First-principles data

crystal	symmetry	case	theory	remark	calculated band gap [eV]
rhombohedral BaZnF4 (barium zinc fluoride)	R-3m, no. 166	at 5 GPa	HSE06@PBE	-	6.21
tetragonal MgSnZn2O4	P-42m, no. 111	+1.6% uniaxial strain along [001]	HSE06@PBE	doubtful: the step to a band edge, which was taken from another method's bands, may not hold here	1.46
hexagonal Sc5Sn3	P63/mcm, no. 193	-	PW91	-	0.00
hexagonal Mg6BSi2	P-62m, no. 189	-	DFT-PBE	-	0.00